r2SCAN run on amorphous InGaZnO_x (In/Ga/Zn molar ratio 3/2/1), In atom (bonded to 5 O; to 6 O without the defect; 2.33 Å from the defect) at an O vacancy (charge 0; the missing O was bonded to 1 In, 1 Ga and 1 Zn; nearest metals Zn at 2.1 Å, In at 2.3 Å, Ga at 2.5 Å, Ga at 2.6 Å and Zn at 3.2 Å) (remark: not checked against measurements; a learned potential made the glass; with the core hole its sign may differ) finished: ΔE_B(In 1s, initial state) with respect to the pristine-film In average = 0.40 eV, In 1s binding energy shift in the initial-state approximation, relative to the same atom without the defect = 0.42 eV
r2SCAN run on amorphous In-Zn mixed oxide with a molar In-to-Zn ratio of 5:1, In atom (bonded to 6 O; 3.55 Å from the defect) at an O vacancy (charge +2; the missing O was bonded to 3 In; nearest metals In at 2.3 Å, In at 2.5 Å, In at 3.0 Å, In at 3.6 Å and In at 3.7 Å) (remark: not checked against measurements; a learned potential made the glass; includes a lasting rearrangement of the glass; without the cell's charged background, about 0.2 eV higher per unit of positive charge; with the core hole its sign may differ) finished: ΔE_B(In 1s, initial state) with respect to the pristine-film In average = -0.22 eV, In 1s binding energy shift in the initial-state approximation, relative to the same atom without the defect = 0.00 eV
r2SCAN run on amorphous InGaZnO_x (In/Ga/Zn molar ratio 2/1/3), In atom (bonded to 6 O; 2.65 Å from the defect) at interstitial H (charge +1; as a hydroxyl; nearest metals In at 2.5 Å, In at 2.7 Å, In at 2.8 Å, Zn at 2.9 Å and Zn at 3.1 Å) (remark: not checked against measurements; a learned potential made the glass; without the cell's charged background, about 0.2 eV higher per unit of positive charge; with the core hole its sign may differ) finished: ΔE_B(In 1s, initial state) with respect to the pristine-film In average = 0.18 eV, In 1s binding energy shift in the initial-state approximation, relative to the same atom without the defect = 0.26 eV
r2SCAN run on amorphous In-Ga mixed oxide with a molar In-to-Ga ratio of 2:1, In atom (bonded to 6 O; 2.55 Å from the defect) at interstitial H (charge -1; as a hydroxyl; nearest metals In at 2.5 Å, In at 2.7 Å, In at 2.7 Å, In at 2.7 Å and In at 2.8 Å) (remark: not checked against measurements; a learned potential made the glass; metals trap two of the electrons, and in HSE06 such forms are almost never as stable as charge +1; includes a lasting rearrangement of the glass; without the cell's charged background, about 0.2 eV higher per unit of positive charge; with the core hole its sign may differ) finished: ΔE_B(In 1s, initial state) with respect to the pristine-film In average = 0.36 eV, In 1s binding energy shift in the initial-state approximation, relative to the same atom without the defect = 0.15 eV
r2SCAN run on amorphous In-Zn oxide (In:Zn = 2:1), In atom (bonded to 6 O and 1 H; to 6 O without the defect; 2.11 Å from the defect) at interstitial H (charge -1; as H on metal; nearest metals Zn at 1.7 Å, In at 2.1 Å, In at 2.2 Å, In at 3.0 Å and In at 3.0 Å) (remark: not checked against measurements; a learned potential made the glass; usually not the lowest form at this charge; without the cell's charged background, about 0.2 eV higher per unit of positive charge; with the core hole its sign may differ) finished: ΔE_B(In 1s, initial state) with respect to the pristine-film In average = 0.19 eV, In 1s binding energy shift in the initial-state approximation, relative to the same atom without the defect = 0.09 eV
r2SCAN run on amorphous InGaZnO_x (In/Ga/Zn molar ratio 1/3/6), In atom (bonded to 5 O; 3.26 Å from the defect) at an O vacancy (charge +2; the missing O was bonded to 2 Ga and 1 Zn; nearest metals Ga at 1.8 Å, Zn at 1.9 Å, Ga at 2.7 Å, In at 3.1 Å and Zn at 3.1 Å) (remark: not checked against measurements; a learned potential made the glass; without the cell's charged background, about 0.2 eV higher per unit of positive charge; with the core hole its sign may differ) finished: ΔE_B(In 1s, initial state) with respect to the pristine-film In average = -0.43 eV, In 1s binding energy shift in the initial-state approximation, relative to the same atom without the defect = 0.01 eV
r2SCAN run on amorphous In-Ga-Zn oxide (In:Ga:Zn = 4:1:1), In atom (bonded to 5 O; 2.96 Å from the defect) at interstitial H (charge -1; as H on metal; nearest metals Zn at 1.6 Å, In at 2.4 Å, Ga at 2.9 Å, In at 3.0 Å and In at 3.0 Å) (remark: not checked against measurements; a learned potential made the glass; usually not the lowest form at this charge; without the cell's charged background, about 0.2 eV higher per unit of positive charge; with the core hole its sign may differ) finished: ΔE_B(In 1s, initial state) with respect to the pristine-film In average = 0.10 eV, In 1s binding energy shift in the initial-state approximation, relative to the same atom without the defect = 0.07 eV
r2SCAN run on amorphous In-Ga oxide (In:Ga = 3:1), In atom (neighbours O at 2.10, 2.13, 2.14, 2.22 and 2.24 Å; H at 1.97 Å; nearest metal In at 3.15 Å; 1.97 Å from the defect) at an O vacancy holding one H (charge +1; as H on metal; the missing O was bonded to 3 In; nearest metals In at 2.2 Å, In at 2.5 Å, In at 2.6 Å, In at 2.8 Å and Ga at 3.0 Å) (remark: not checked against measurements; a learned potential made the glass; without the cell's charged background, about 0.2 eV higher per unit of positive charge; with the core hole its sign may differ) finished: ΔE_B(In 1s, initial state) with respect to the pristine-film In average = -0.08 eV, In 1s binding energy shift in the initial-state approximation, relative to the same atom without the defect = 0.25 eV